{"compound": "Re_2 cluster supported on a WS₂ monolayer", "system": "most stable flat-lying geometry", "method": "r2SCAN+rVV10", "shortest Re-Re distance within the cluster [Å]": 2.10, "shortest distance to a surface S atom [Å]": 2.28, "net Bader charge on the cluster [e]": 0.52, "net Hirshfeld spin moment on the cluster [μB]": 1.5, "adhesion energy against the free cluster frozen in this shape (positive if bound) [eV]": 1.76}